formula & symmetry & system & method & result \\
\hline
Nb2W3C2N3 & P3m1 & P substituting for C (site 2 of 2), 1 in 8 & DFT (PBEsol) & D(E) averaged from about 0.4 eV below to about 0.4 eV above E$_F$ 0.268 states/eV per atom \\
CSi3 & P3m1 & (11-20) surface, 6.7 Å film & CHGNet 0.3.0 (machine-learned potential) & specific surface energy 0.73 J/m^2 \\
Zr$_2$CS MAX phase & - & P$_{S}$ center, 1 of 8 replaced & DFT (r2SCAN) & a 3.432 Å; c-axis lattice parameter 12.19 Å; average distance from the impurity site to the 6 nearest atoms 2.672 Å; ΔV/V (per-atom volumes) 0.200 % \\
HgPBr & Cm & - & PBE+D3(BJ) & V/N 28.5 Å^3/atom \\